orthorhombic In2Ga3As3S3 (No. 25), gap: own, wavelength: 589, thickness: 500; r2SCAN+rVV10 with independent particles and r2SCAN+rVV10's gap; spread of the onset of absorption between polarisations 0.38 eV; absorption coefficient at 589 nm 4.98 per μm; limiting solar efficiency of a film 500 nm thick 26.2 %; electronic permittivity by independent particles 8.45
orthorhombic iron titanium oxide (Fe11TiO16) (No. 58); r2SCAN+U with independent particles and r2SCAN+U's gap; spread of the onset of absorption between polarisations 0.06 eV; electronic permittivity by independent particles 6.34; absorption coefficient at 589 nm 2.95 per μm; limiting solar efficiency of a film 50 nm thick 11.1 %
trigonal K3Sc(BO3)2 (No. 164), gap: own, wavelength: 589, thickness: 500; r2SCAN with independent particles and r2SCAN0's gap; spread of the onset of absorption between polarisations 0.42 eV; absorption coefficient at 589 nm 0.00 per μm; limiting solar efficiency of a film 500 nm thick 0.0 %; electronic permittivity by independent particles 2.59; Abbe number 64.2
rhombohedral gallium aluminum antimonide (GaAlSb2) (No. 160); r2SCAN with independent particles and HSE06's gap; spread of the onset of absorption between polarisations 0.07 eV; electronic permittivity by independent particles 11.67; limiting solar efficiency of a film 500 nm thick 27.9 %; absorption coefficient at 589 nm 5.75 per μm
orthorhombic strontium yttrium scandium telluride (SrYScTe4) (No. 62); r2SCAN with independent particles and HSE06's gap; spread of the onset of absorption between polarisations 0.20 eV; electronic permittivity by independent particles 8.14; limiting solar efficiency of a film 500 nm thick 16.9 %; absorption coefficient at 589 nm 3.66 per μm
WZ indium(III) phosphide; r2SCAN with independent particles and HSE06's gap; spread of the onset of absorption between polarisations 0.10 eV; electronic permittivity by independent particles 8.67; limiting solar efficiency of a film 500 nm thick 26.4 %; absorption coefficient at 589 nm 3.48 per μm; vs lab value: InP (cubic, F-43m): electronic permittivity 9.6
rhombohedral silver(I) orthoborate (Ag3BO3) (No. 167), gap: HSE06, wavelength: 589, thickness: 500; r2SCAN with independent particles and HSE06's gap; spread of the onset of absorption between polarisations 0.27 eV; absorption coefficient at 589 nm 0.00 per μm; limiting solar efficiency of a film 500 nm thick 4.8 %; electronic permittivity by independent particles 4.60
monoclinic InSbS4 (No. 10), gap: HSE06, wavelength: 589, thickness: 500; r2SCAN with independent particles and HSE06's gap; spread of the onset of absorption between polarisations 0.28 eV; absorption coefficient at 589 nm 4.41 per μm; limiting solar efficiency of a film 500 nm thick 16.4 %; electronic permittivity by independent particles 6.81